Simulation summary

- the aqueous cleavage of the Si-N bond of SiF2-NH in the ring SiF2NH(SiH2NH)2 (a cluster model of silicon nitride) by HF2⁻, 3 further explicit waters, etchant at 1 mol/L, associative path: ωB97M-V/C-PCM//B3LYP-D4 (remark: this method missed its lab check; the change with temperature is unreliable; ωB97M-V's Si-N barriers are far below those from measured etch rates) log10 of the per-bond transition state theory rate in s⁻¹ at 80 °C in 1 M etchant 2.0
- cleavage of the Hf-O bond in Hf(OH)3-OSi(OH)3 (a model cluster for Hf silicate) by aqueous H3PO4, 3 extra explicit H2O, [etchant] = 1 M, incoming ligand coordinates to the metal first: LC-ωPBE-D3(BJ)/SMD//B3LYP-D4 (remark: this method missed its lab check; the change with temperature is unreliable; the metal has fewer neighbors than in many solids, so may react far more easily than its film; the metal may hold too few waters; ωB97M-V's barriers on metals are below measured ones; forms with a further bridge, which can be much lower, were left out) log10 of the per-bond transition state theory rate in s⁻¹ at 80 °C in 1 M etchant 3.8, log10 of the per-bond transition state theory rate in s⁻¹ at 160 °C in 1 M etchant 5.4
- the aqueous oxidation of the Si-Si bond of SiH-Si under the dimer of a nine-atom cage cut from Si(100) and capped with H (a cluster model of silicon) by H2O2, 3 further explicit waters, etchant at 1 mol/L, multistep oxidation: ωB97M-V/C-PCM//B3LYP-D4 (remark: this method missed its lab check; the change with temperature is unreliable) log10 of the per-bond transition state theory rate in s⁻¹ at 80 °C in 1 M etchant -9.2
- oxidation of the Si-Si bond in the silicon cluster model SiH2(SiH3)-SiH3 by Br2 in aqueous solution, +3 explicit H2O, 1 M etchant, 1-step oxidation: LC-ωPBE-D3(BJ)/SMD//B3LYP-D4 (remark: this method missed its lab check; the change with temperature is unreliable; a lower path may exist) log10 of the per-bond transition state theory rate in s⁻¹ at 80 °C in 1 M etchant -3.0
- the aqueous oxidation of the Ge-Ge bond of GeH2(GeH3)-GeH3 (a cluster model of germanium) by peracetic acid, 3 further explicit waters, etchant at 1 mol/L, one-step oxidation: r²SCAN-D4/SMD//B3LYP-D4 (remark: this method missed its lab check; the change with temperature is unreliable; B3LYP-D4 and ωB97M-V disagree, so the saddle may be misplaced; ωB97M-V's barriers for Ge and SiGe are far above those from measured etch rates) log10 of the per-bond transition state theory rate in s⁻¹ at 80 °C in 1 M etchant -3.1
- splitting of the germanium model compound GeH2(GeH3)-GeH3 at the Ge-Ge bond by the HF2⁻ anion in water, microsolvated by 3 additional H2O, c(etchant) = 1 mol/L, direct path without an adduct: r²SCAN-D4/SMD//B3LYP-D4 (remark: this method missed its lab check; the change with temperature is unreliable; a lower path may exist; ωB97M-V's barriers for Ge and SiGe are far above those from measured etch rates) log10 of the per-bond transition state theory rate in s⁻¹ at 80 °C in 1 M etchant -9.8
- the aqueous cleavage of the Si-N bond of Si(NHSiH3)3-NH2 (a cluster model of silicon nitride) by water (helped by HF), 3 further explicit waters, etchant at 1 mol/L, associative path: LC-ωPBE-D3(BJ)/SMD//B3LYP-D4 (remark: this method missed its lab check; the change with temperature is unreliable; ωB97M-V's Si-N barriers are far below those from measured etch rates) log10 of the per-bond transition state theory rate in s⁻¹ at 80 °C in 1 M etchant 1.4
- hydrolysis of the Si-Si bond in SiH2(OH)-SiH3 (a cluster model of silicon) in aqueous solution, +3 explicit H2O, pure H2O, direct, no adduct: r²SCAN-D4/SMD//B3LYP-D4 (remark: this method missed its lab check; the change with temperature is unreliable) common logarithm of the transition-state theory (TST) rate per bond per second in pure water at 80 °C -3.0, common logarithm of the transition-state theory (TST) rate per bond per second in pure water at 160 °C -1.4
- aqueous cleavage of the Si-N bond of Si(NH2)3-NHSiH3 (a cluster model of silicon nitride) by water (helped by acetic acid), associative attack at 1 molar etchant, with 3 more water molecules included explicitly: r²SCAN-D4/SMD//B3LYP-D4 (remark: this method missed its lab check; the change with temperature is unreliable; ωB97M-V's Si-N barriers are far below those from measured etch rates) log10 of the per-bond transition state theory rate in s⁻¹ at 80 °C in 1 M etchant 8.2
- cleavage of the Si–Si bond in the Si cluster model Si(SiH3)2F-SiH3 by HF in water, associative attack at 1 molar etchant, with 3 more water molecules included explicitly: LC-ωPBE-D3(BJ)/SMD//B3LYP-D4 (remark: this method missed its lab check; the change with temperature is unreliable; the vibrations don't confirm a saddle) log10 of the per-bond transition state theory rate in s⁻¹ at 80 °C in 1 M etchant -3.9
- acid hydrolysis of the Y–O bond in the Y2O3 cluster model Y(OH)2(H2O)-OY(OH)2(H2O) by aqueous H3O⁺, microsolvated by 3 additional H2O, c(etchant) = 1 mol/L, bond hydrolysis: PBE0-D3(BJ)/SMD//B3LYP-D4 (remark: this method missed its lab check; the change with temperature is unreliable; the metal has fewer neighbors than in many solids, so may react far more easily than its film; the metal may hold too few waters; ωB97M-V's barriers on metals are below measured ones; forms with a further bridge, which can be much lower, were left out) log10 of the per-bond transition state theory rate in s⁻¹ at 80 °C in 1 M etchant 5.5, log10 of the per-bond transition state theory rate in s⁻¹ at 160 °C in 1 M etchant 6.5
- aqueous cleavage of the Si-O bond of Si(OH)2-O in the ring Si(OH)2O(SiH2O) (a cluster model of strained SiO2) by F⁻, associative attack at 1 molar etchant, with 3 more water molecules included explicitly: ωB97M-V/C-PCM//B3LYP-D4 (remark: this method missed its lab check; the change with temperature is unreliable) log10 of the per-bond transition state theory rate in s⁻¹ at 80 °C in 1 M etchant 8.3
- Si nitride Si-N bond cleavage by OH⁻ (SiF3-NHSiH3 cluster, aqueous phase), associative attack at 1 molar etchant, with 3 more water molecules included explicitly: PBE0-D3(BJ)/SMD//B3LYP-D4 (remark: this method missed its lab check; the change with temperature is unreliable; ωB97M-V's Si-N barriers are far below those from measured etch rates) log10 of the per-bond transition state theory rate in s⁻¹ at 80 °C in 1 M etchant 4.7
- splitting of Si(CH3)3–OSiH3 (a cluster mimicking low-k organosilica) at the Si–O bond by HF under aqueous conditions, associative attack at 1 molar etchant, with 3 more water molecules included explicitly: r²SCAN-D4/SMD//B3LYP-D4 (remark: this method missed its lab check; the change with temperature is unreliable) log10 of the per-bond transition state theory rate in s⁻¹ at 80 °C in 1 M etchant -3.8
- oxidation of the In–As bond in the InAs cluster model InCl2(H2O)-AsH2 by Br2 in aqueous solution, +3 explicit H2O, 1 M etchant, 1-step oxidation: ωB97M-V/C-PCM//B3LYP-D4 (remark: this method missed its lab check; the change with temperature is unreliable; rough, as its top isn't a saddle; the metal has fewer neighbors than in many solids, so may react far more easily than its film; the metal may hold too few waters; ωB97M-V's barriers on metals are below measured ones) log10 of the per-bond transition state theory rate in s⁻¹ at 80 °C in 1 M etchant 8.6
- Si–N bond cleavage in Si(CH3)(NH2)2-NHSiH3 (a cluster model of SiCN) by H3PO4 in aqueous solution, associative attack at 1 molar etchant, with 3 more water molecules included explicitly: r²SCAN-D4/SMD//B3LYP-D4 (remark: this method missed its lab check; the change with temperature is unreliable; probably overstates the barrier, as another protonated group would leave first; ωB97M-V's Si-N barriers are far below those from measured etch rates) log10 of the per-bond transition state theory rate in s⁻¹ at 80 °C in 1 M etchant 5.8, log10 of the per-bond transition state theory rate in s⁻¹ at 160 °C in 1 M etchant 6.9